transition-state theory on rev-vdW-DF2//r²SCAN+rVV10 predicts that the reaction O-WF5* + AcOH → O-WF4(OAc)* + HF (co-reactant's ligand exchange; following O-H* + WF6 → O-WF5* + HF; the grafted W is bonded to one O of the surface) on α-cristobalite SiO2(101) with 4.9 single silanols per nm² (1.63 nm² cell) (remark: r2SCAN+rVV10 missed its lab check on barriers; a lower path may exist; the products lie above the transition state) has a log10 of the rate of crossing the barrier in s⁻¹ (from the gas at 1 Torr, per free site, 100 °C) of -3.3, a log10 of the rate of crossing the barrier in s⁻¹ (from the gas at 1 Torr, per free site, 200 °C) of -2.8, a log10 of the rate of crossing the barrier in s⁻¹ (from the gas at 1 Torr, per free site, 300 °C) of -2.4, a log10 of the rate of crossing the barrier in s⁻¹ (from the gas at 1 Torr, per free site, 400 °C) of -2.1, a log10 of the rate constant of crossing the barrier in s⁻¹ (from the adsorbed state, 100 °C) of -2.4 and a log10 of the rate constant of crossing the barrier in s⁻¹ (from the adsorbed state, 200 °C) of 0.5.
transition-state theory on rev-vdW-DF2//r²SCAN+rVV10 gives the etch step (*Ge)Ge(OH)3 + HF(g) → *GeH + GeF(OH)3(g) (HF breaking the last Ge-Ge back bond) on Ge(111), with one H on each top Ge atom (1.25 nm² cell) (remark: r2SCAN+rVV10 missed its lab check on barriers) a log10 of the rate of crossing the barrier in s⁻¹ (from the gas at 1 Torr, per free site, 25 °C) of -19.1, a log10 of the rate of crossing the barrier in s⁻¹ (from the gas at 1 Torr, per free site, 250 °C) of -10.1, a log10 of the rate of crossing the barrier in s⁻¹ (from the gas at 1 Torr, per free site, 600 °C) of -5.3, a log10 of the rate constant of crossing the barrier in s⁻¹ (from the adsorbed state, 25 °C) of -17.5, a log10 of the rate constant of crossing the barrier in s⁻¹ (from the adsorbed state, 250 °C) of -4.7 and a log10 of the rate constant of crossing the barrier in s⁻¹ (from the adsorbed state, 600 °C) of 2.2.
transition-state theory on HSE06-D3(BJ)//r²SCAN+rVV10 gives the etch step (*Si)2SiBr2 + H2O(g) → (*Si)SiBr2(OH) + *SiH (H2O breaking the Si-Si back bond; once the site has reacted with 1 Br2) on dimerized Si(100)-(2×1) with one terminal Si-Br bond per dimer atom (lateral cell size: 1.18 nm²) (remark: r2SCAN+rVV10 missed its lab check on barriers; includes the strain of a crowded layer; one ligand starts as a bridge to another atom; other bonds change too) a log10 of the rate of crossing the barrier in s⁻¹ (from the gas at 1 Torr, per free site, 25 °C) of -6.0, a log10 of the rate of crossing the barrier in s⁻¹ (from the gas at 1 Torr, per free site, 250 °C) of -3.0, a log10 of the rate of crossing the barrier in s⁻¹ (from the gas at 1 Torr, per free site, 600 °C) of -1.3, a log10 of the rate constant of crossing the barrier in s⁻¹ (from the adsorbed state, 25 °C) of 0.6 and a log10 of the rate constant of crossing the barrier in s⁻¹ (from the adsorbed state, 250 °C) of 4.6.
transition-state theory on RPBE//r²SCAN+rVV10 predicts that the reaction N-H* + SiMe2Cl2 → N-SiMe2Cl* + HCl (first ligand exchange) on NH2/NH-terminated β-Si3N4(0001) (6.0 and 6.0 nm⁻², respectively) (computational cell spanning 1.50 nm^2) (remark: r2SCAN+rVV10 missed its lab check on barriers) has a log10 of the rate of crossing the barrier in s⁻¹ (from the gas at 1 Torr, per free site, 100 °C) of -21.0, a log10 of the rate of crossing the barrier in s⁻¹ (from the gas at 1 Torr, per free site, 200 °C) of -16.7, a log10 of the rate of crossing the barrier in s⁻¹ (from the gas at 1 Torr, per free site, 300 °C) of -13.9 and a log10 of the rate of crossing the barrier in s⁻¹ (from the gas at 1 Torr, per free site, 400 °C) of -11.9.